| crystal | case | functional | remark | electronic energy of the quintet relative to the triplet [eV] |
|---|---|---|---|---|
| gaseous VS⁻ | triplet, anion of: vanadium monosulfide | r2SCAN-D4//ωB97X-D3(BJ) | a ground state's spin is unsure | -0.09 |